DFT results

Task: estimate the r2SCAN result for Sr2Zn4Ga3Sn intermetallic [P-4m2].
Answer: states at Fermi level with spin-orbit coupling 0.33 per eV per atom

Task: estimate the r2SCAN result for AcCH [C2/m].
Answer: states at Fermi level with spin-orbit coupling 0.30 per eV per atom

Task: estimate the r2SCAN result for V11W2 intermetallic [R-3m].
Answer: states at Fermi level with spin-orbit coupling 0.59 per eV per atom and cohesive energy with spin-orbit coupling 5.06 eV/atom

Task: estimate the r2SCAN result for Hf2AgZn [P4mm].
Answer: states at Fermi level with spin-orbit coupling 0.31 per eV per atom

Q: What does r2SCAN give for CrPt5As [P4/mmm]?
A: The states at Fermi level with spin-orbit coupling is 0.77 per eV per atom.

Q: What does r2SCAN give for Hf12TiN7 [R-3]?
A: The states at Fermi level with spin-orbit coupling is 0.58 per eV per atom and the cohesive energy with spin-orbit coupling is 6.84 eV/atom.

Q: What does r2SCAN give for TiMn4Pt15 intermetallic [P4/mmm]?
A: The states at Fermi level with spin-orbit coupling is 0.74 per eV per atom and the cohesive energy with spin-orbit coupling is 5.32 eV/atom.

Task: estimate the r2SCAN result for AgIn5Sn intermetallic [C2/c].
Answer: states at Fermi level with spin-orbit coupling 0.40 per eV per atom

Q: What does r2SCAN give for Y2IrPd intermetallic [P4/mmm]?
A: The states at Fermi level with spin-orbit coupling is 0.43 per eV per atom.

Task: estimate the r2SCAN result for CaCuAuGa2 [I-4m2].
Answer: states at Fermi level with spin-orbit coupling 0.42 per eV per atom

Q: What does r2SCAN give for TiTaPd4 intermetallic [P4/mmm]?
A: The states at Fermi level with spin-orbit coupling is 0.33 per eV per atom.

Task: estimate the r2SCAN result for cobalt indium protactinium sulfide (CoInPaS3) [Cmcm].
Answer: states at Fermi level with spin-orbit coupling 0.23 per eV per atom

Q: What does r2SCAN give for La6Co2Sn [Immm]?
A: The states at Fermi level with spin-orbit coupling is 0.50 per eV per atom.

Q: What does r2SCAN give for Hf3Ru4Ga intermetallic [Pmmm]?
A: The states at Fermi level with spin-orbit coupling is 0.30 per eV per atom.

Q: What does r2SCAN+rVV10 give for silver platinum bromide (Ag2PtBr5) [Cmcm]?
A: The states at Fermi level with spin-orbit coupling is 0.06 per eV per atom.

Q: What does r2SCAN give for La4PdSn3 [Pmm2]?
A: The states at Fermi level with spin-orbit coupling is 0.63 per eV per atom.

Q: What does r2SCAN give for NiRh4Pt5 intermetallic [Pmmm]?
A: The states at Fermi level with spin-orbit coupling is 1.41 per eV per atom and the cohesive energy with spin-orbit coupling is 5.17 eV/atom.

Q: What does r2SCAN give for Cr2RhIr intermetallic [Cmmm]?
A: The states at Fermi level with spin-orbit coupling is 1.09 per eV per atom and the cohesive energy with spin-orbit coupling is 4.85 eV/atom.

Task: estimate the r2SCAN+rVV10 result for RbAg2ReBr8 [P-1].
Answer: states at Fermi level with spin-orbit coupling 0.26 per eV per atom

Task: estimate the r2SCAN result for palladium tin germanide (Pd7SnGe2) [I4/mmm].
Answer: states at Fermi level with spin-orbit coupling 0.30 per eV per atom

Task: estimate the r2SCAN+rVV10 result for SrBi2 intermetallic [P21/m].
Answer: states at Fermi level with spin-orbit coupling 0.32 per eV per atom

Q: What does r2SCAN give for Au6Ga2Sn intermetallic [C2/m]?
A: The states at Fermi level with spin-orbit coupling is 0.32 per eV per atom.

Q: What does r2SCAN give for Mg3CoRh2Sn3 intermetallic [P-62m]?
A: The states at Fermi level with spin-orbit coupling is 0.43 per eV per atom.

Q: What does r2SCAN give for CoSnAs [P21/c]?
A: The states at Fermi level with spin-orbit coupling is 0.45 per eV per atom.

Q: What does r2SCAN+rVV10 give for Cs2YbInI6 [Fm-3m]?
A: The states at Fermi level with spin-orbit coupling is 0.78 per eV per atom.

Q: What does r2SCAN+rVV10 give for Tl2AgSnTe4 [C2]?
A: The states at Fermi level with spin-orbit coupling is 0.34 per eV per atom.

Task: estimate the r2SCAN result for scandium hafnium indium nitride (ScHf2InN) [P4/mmm].
Answer: states at Fermi level with spin-orbit coupling 0.64 per eV per atom

Task: estimate the r2SCAN result for Mg8IrGa2 intermetallic [C2/m].
Answer: states at Fermi level with spin-orbit coupling 0.30 per eV per atom

Q: What does r2SCAN give for FePdPt2 intermetallic [R3m]?
A: The states at Fermi level with spin-orbit coupling is 0.77 per eV per atom.

Task: estimate the r2SCAN result for PuSF [P4/nmm].
Answer: states at Fermi level with spin-orbit coupling 0.55 per eV per atom

Task: estimate the r2SCAN result for TaPd4Pt4 intermetallic [I4/mmm].
Answer: states at Fermi level with spin-orbit coupling 0.92 per eV per atom

Q: What does r2SCAN give for Ti5Mn4Ir intermetallic [P4/mmm]?
A: The states at Fermi level with spin-orbit coupling is 0.67 per eV per atom and the cohesive energy with spin-orbit coupling is 4.59 eV/atom.